Formula  Space group  experimental value  Theory  Remark  E_form [eV per atom]
TaNb2P3  C2  -  PBEsol  -  -1.09
cubic CaMn2Se4  Fd-3m  -  PBEsol  doubtful: it includes the strain energy of another functional's geometry  -0.65
rhombohedral HfZr2TiS8  R3m  -  LDA  doubtful: it includes the strain energy of another functional's geometry  -1.53
trigonal ordered Na1.5Li1.5Bi  P3m1  -  RPBE  -  -0.41
Sn6S  P-31c  -  PBE+D2  doubtful: it includes the strain energy of another functional's geometry  -0.17
tetragonal Ta4BC  P4/mcc  -  MS2  doubtful: it includes the strain energy of another functional's geometry  -0.33
Ba3Mg2ZnB3O9F3  R3  -  PBE+D3  -  -2.83
trigonal Be2Zn2S3Se  P3m1  -  SCAN  -  -1.00
rhombohedral ordered Sn1.5Ge1.5As4  R3  -  SevenNet-l3i5 (machine-learned potential)  -  0.13
tetragonal Au6InSn  P4/mmm  -  rSCAN  doubtful: it includes the strain energy of another functional's geometry  -0.04
hexagonal AlB5As6  P-62m  -  PBE+D3(BJ)  -  0.49
tetragonal LuSi2NbO8  I-4m2  -  r²SCAN  doubtful: it includes the strain energy of another functional's geometry  -3.24
cubic ordered Na0.75Li0.25I  P-43m  -  MACE-MPA-0 (machine-learned potential)  -  -1.35
Cs2KAgF6  Fm-3m  -  PET-MAD-S 1.6 (machine-learned potential)  -  -2.33
tetragonal K2CaSiO4  I-42m  -  PBEsol  -  -2.39
orthorhombic HfZr2NbS8  Pmm2  -  PBEsol  -  -1.35
tetragonal Cu2ZnHfS4  I-4  -  PET-OMAD-S (machine-learned potential)  -  -0.81
rhombohedral ordered RuGe0.25Si0.75  R3  -  PBE  -  -0.53
monoclinic Li2HfO3  C2/c  formation enthalpy = -1774 kJ/mol (monoclinic, 298 K)  PBE  doubtful: it includes the strain energy of another functional's geometry  -2.75
trigonal PbHgTe2  P3m1  -  r2SCAN+D3(BJ)  doubtful  -0.15
monoclinic Ba3Al2TiO8  Cm  -  SevenNet-0 (machine-learned potential)  -  -2.85
In3Ga2AlSb6  P3m1  -  PET-OMat-S+D3(BJ) (machine-learned potential)  -  -0.03
PdCo  P-6m2  -  PBEsol  doubtful: it includes the strain energy of another functional's geometry  0.13
orthorhombic CdHg2Te3  C222  -  LDA  -  -0.21